Simulation summary

- amorphous Al2O3 with 7.2 OH per nm², N atom (bonded to 2 C and Zr, and to Al of the surface) of intact adsorbed ZrCp(NMe2)3, coverage 0.45 per nm²: PBEsol ΔSCF on r²SCAN+rVV10 geometries (remark: its lab check passed, but had no case like this; one small patch, and a learned potential made the glass; the surface is metastable, as it has a lower form; at best metastable, as a reacted form is lower; a bond of the surface opens) N 1s binding energy (referenced to the vacuum level of the adsorbate-free surface, calibrated to one measured line) 403.69 eV
- α-cristobalite SiO2(101) with 4.9 Q³ silanols/nm², N atom (in H3N2Ni; bonded to 2 H, N and Ni) of the adsorbed product of the step O-Ni(acac)* + N2H4 → O-Ni(NHNH2)* + Hacac (earlier: Ni(acac)2 binds at O-H and loses acac as Hacac), surface coverage 0.61 nm⁻²: HSE06 ΔSCF on r²SCAN+rVV10 geometries (remark: its lab check passed, but had no case like this; the product may have lower forms) N 1s binding energy (referenced to the vacuum level of the adsorbate-free surface, calibrated to one measured line) 407.90 eV
- aminated monoclinic HfO2(001), with 3.8 bridging NH2 and 3.8 bridging OH per nm², surface N atom (bonded to H and 2 Hf, and to Mo of the adsorbate; 0.1 Å above the adsorbate-free surface's top heavy atom) beside the adsorbed product of the step N-H* + MoO2Cl2 → N-MoO2Cl* + HCl, coverage 0.95 per nm²: HSE06 ΔSCF on r²SCAN+rVV10 geometries (remark: its lab check passed, but had no case like this; the surface is metastable, as it has a lower form; the product may have lower forms) N 1s binding energy (referenced to the vacuum level of the adsorbate-free surface, calibrated to one measured line) 401.74 eV
- bare W(110) surface, N atom (bonded to C and N, and to 2 W of the surface) of intact adsorbed benzotriazole, surface coverage 0.88 nm⁻²: PBEsol ΔSCF on r²SCAN+rVV10 geometries (remark: its lab check passed, but had no case like this) BE(N 1s) relative to the Fermi edge with single-line experimental calibration 399.79 eV
- clean NiSi(010) surface (indexed in Pnma with b as the shortest axis), N atom (bonded to C and W, and to Si of the surface) of intact adsorbed W(NtBu)2(NMe2)2, surface coverage 0.44 nm⁻²: PBEsol ΔSCF on r²SCAN+rVV10 geometries (remark: its lab check passed, but had no case like this; the thin slab distorts; the surface is metastable, as it has a lower form; partly dissociated, with a bond stretched by over 18%) BE(N 1s) relative to the Fermi edge with single-line experimental calibration 397.64 eV
- amorphous InGaZnO4 bearing 6.9 OH groups per square nanometer, N atom (in C8H19N2Ta; bonded to 2 C and Ta) of the adsorbed product of the step O-H* + O-Ta(NtBu)(NEt2)2* → (O)2Ta(NtBu)(NEt2)* + HNEt2 (earlier: Ta(NtBu)(NEt2)3 binds at O-H and loses NEt2 as HNEt2), surface coverage 0.86 nm⁻²: HSE06 ΔSCF on r²SCAN+rVV10 geometries (remark: its lab check passed, but had no case like this; one small patch, and a learned potential made the glass; the surface is metastable, as it has a lower form; the product may have lower forms) N 1s binding energy (referenced to the vacuum level of the adsorbate-free surface, calibrated to one measured line) 402.15 eV
- bare AlN (10-10) substrate, N atom (bonded to 2 C and Hf) of intact adsorbed Hf(NMe2)4, surface coverage 0.59 nm⁻²: r²SCAN ΔSCF on r²SCAN+rVV10 geometries (remark: its lab check passed, but had no case like this; partly dissociated, with a bond stretched by over 18%) N 1s binding energy (referenced to the vacuum level of the adsorbate-free surface, calibrated to one measured line) 403.08 eV, ΔEB(N 1s) relative to the substrate line 1.97 eV, N 1s core-level shift excluding final-state screening, relative to the same line of the substrate 1.46 eV, final-state component of the N 1s CLS (referenced to the substrate line) 0.51 eV
- bare Co(0001) surface, N atom (bonded to N, and to 3 Co of the surface) of intact adsorbed N2O, surface coverage 1.19 nm⁻²: r²SCAN ΔSCF on r²SCAN+rVV10 geometries (remark: at best metastable, as a reacted form is lower) BE(N 1s) relative to the Fermi edge with single-line experimental calibration 397.76 eV